derived from HSE06, and from the study of self-trapping (r²SCAN+rVV10, with the carrier's self-interaction removed), with any spin-orbit correction run on Cs2(SH)(SeH) (space group P4/m) finished: theoretical band gap (including any spin-orbit correction) minus the self-trapped hole level depth = 2.25 eV
derived from HSE06, and from the study of self-trapping (r²SCAN, with the carrier's self-interaction removed), with any spin-orbit correction run on Ba6Ga10Al2O23(O2) (space group C2) finished: theoretical band gap (including any spin-orbit correction) minus the self-trapped hole level depth = 1.68 eV
derived from HSE06, and from the study of self-trapping (r²SCAN, with the carrier's self-interaction removed), with any spin-orbit correction run on YAgF4 (space group Cm) finished: theoretical band gap (including any spin-orbit correction) minus the self-trapped hole level depth = 1.38 eV
derived from HSE06, and from the study of self-trapping (r²SCAN+rVV10, with the carrier's self-interaction removed), with any spin-orbit correction run on AgAl(NH3)F4 (space group P2_1) finished: theoretical band gap (including any spin-orbit correction) minus the self-trapped hole level depth = 2.66 eV
derived from HSE06, and from the study of self-trapping (r²SCAN+rVV10, with the carrier's self-interaction removed), with any spin-orbit correction run on TlIn2F7 (space group Imm2) finished: theoretical band gap (including any spin-orbit correction) minus the self-trapped hole level depth = 2.10 eV
derived from HSE06, and from the study of self-trapping (r²SCAN+rVV10, with the carrier's self-interaction removed), with any spin-orbit correction run on NH4C2HO4N6 (space group P2_1/c) finished: theoretical band gap (including any spin-orbit correction) minus the self-trapped hole level depth = 2.15 eV
derived from HSE06, and from the study of self-trapping (r²SCAN, with the carrier's self-interaction removed), with any spin-orbit correction run on (NH4)4KMgZn6In2F21 (space group C2) finished: theoretical band gap (including any spin-orbit correction) minus the self-trapped hole level depth = 1.63 eV
derived from HSE06, and from the study of self-trapping (r²SCAN, with the carrier's self-interaction removed), with any spin-orbit correction run on strontium diiodide (SrI2) (space group P4_2/mnm) finished: theoretical band gap (including any spin-orbit correction) minus the self-trapped hole level depth = 2.94 eV
derived from HSE06, and from the study of self-trapping (r²SCAN, with the carrier's self-interaction removed), with any spin-orbit correction run on Ga(OH)2F (space group Cc) finished: theoretical band gap (including any spin-orbit correction) minus the self-trapped hole level depth = 2.61 eV
derived from HSE06, and from the study of self-trapping (r²SCAN+rVV10, with the carrier's self-interaction removed), with any spin-orbit correction run on Ca10(AsO4)6(O2) (space group P1) finished: theoretical band gap (including any spin-orbit correction) minus the self-trapped hole level depth = 1.26 eV
derived from HSE06, and from the study of self-trapping (r²SCAN, with the carrier's self-interaction removed), with any spin-orbit correction run on (NH4)3CsSn4F12 (space group P1) finished: theoretical band gap (including any spin-orbit correction) minus the self-trapped hole level depth = 1.26 eV
derived from HSE06, and from the study of self-trapping (r²SCAN, with the carrier's self-interaction removed), with any spin-orbit correction run on Bi16GeSi11O47(O2) (space group P1) finished: theoretical band gap (including any spin-orbit correction) minus the self-trapped hole level depth = 1.57 eV
derived from HSE06, and from the study of self-trapping (r²SCAN, with the carrier's self-interaction removed), with any spin-orbit correction run on MgS2O3 (space group Pnma) finished: theoretical band gap (including any spin-orbit correction) minus the self-trapped hole level depth = 3.14 eV
derived from HSE06, and from the study of self-trapping (r²SCAN+rVV10, with the carrier's self-interaction removed), with any spin-orbit correction run on Rb4CdW2O6F6 (space group R-3m) finished: theoretical band gap (including any spin-orbit correction) minus the self-trapped hole level depth = 2.37 eV
derived from HSE06, and from the study of self-trapping (r²SCAN+rVV10, with the carrier's self-interaction removed), with any spin-orbit correction run on Te24O49 (space group P1) finished: theoretical band gap (including any spin-orbit correction) minus the self-trapped hole level depth = 1.65 eV
derived from HSE06, and from the study of self-trapping (r²SCAN+rVV10, with the carrier's self-interaction removed), with any spin-orbit correction run on Ge2ClF3 (space group P212121) finished: theoretical band gap (including any spin-orbit correction) minus the self-trapped hole level depth = 1.84 eV